Simulation summary

* Hf4ZnIn10Al [P4mm]: r²SCAN+rVV10 ΔHf -0.20 eV/atom
* Ag8CoSn3Te4S8 [Fmm2]: r²SCANh ΔHf -0.24 eV/atom
* Lu3Pd4Si4 [Immm], spin polarization neglected: r²SCAN+rVV10 ΔHf -0.97 eV/atom
* Sr5In2Bi6 [Pbam]: r²SCAN+rVV10 ΔHf -0.86 eV/atom